First-principles data

SCAN run on Si2GeO6 (space group C222) (remark: doubtful: it includes the strain energy of another functional's geometry) finished: enthalpy of mixing ΔH_mix from the P6222 end members SiO2 and GeO2 = 4.613 meV atom⁻¹